According to r²SCAN+SOC, the (10-10) surface of Zr3C2N in P6322 (9.7 Å film) (remark: doubtful: it includes the strain energy of another functional's geometry) has a surface energy of 2.84 J/m². At the GGA-PBEsol level, neutral antisite Ga on the Cr sublattice in rhombohedral CrGaO3 in R3c (40-atom cell, from the pure elements) shows a formation energy of 0.10 eV. At the GGA-PBE level, orthorhombic CdHg3Se2Te2 in Cmm2 shows a bulk modulus of 38 GPa. According to HSE06@PBE, a (111)-oriented surface of diamond cubic elemental silicon in Fd-3m (12.6 Å film, hydrogen-capped) has an electron affinity of 3.50 eV. According to MACE-MPA-0 (machine-learned potential), a (110)-oriented surface of monoclinic Mg4ZnO5 in C2/m (11.3 Å film) has a surface energy of 2.07 J/m². At the DFT-LDA level, orthorhombic TiTa2NbC4 in Cmmm shows a lattice constant a of 6.208 Å, a lattice constant b of 8.783 Å and a lattice constant c of 3.104 Å. At the GGA-PBEsol level, rhombohedral Ga5PAs4 in R3m shows a lattice constant a of 3.973 Å and a lattice constant c of 48.59 Å. At the r2SCAN meta-GGA level, Heusler TiCo2Sn in Fm-3m (remark: doubtful) shows a density of states within about 0.2 eV of the Fermi level of 0.209 states/eV per atom and a spin polarisation near the Fermi level of 99.63 %.